Calculated properties

Calculations on the reaction Se-Se + H2O → Se-OH + H-Se of one molecule with one Se-Se bond in glassy As2Se3 (at one 2.37 Å bond picked as typical, with the attacked Se bonded to 1 Se and 1 As, and the leaving Se to 1 Se and 1 As at an angle of 101° to the bond, with the molecule beside it, before it reacts) with r2SCAN+rVV10 (remark: a learned potential made the glass) yield a distance from the attacked Se to the leaving Se of 2.33 Å, a distance from the attacked Se to the molecule's O of 3.92 Å, a distance from the molecule's O to the transferred H of 0.98 Å and a distance from the leaving Se to the transferred H of 2.36 Å.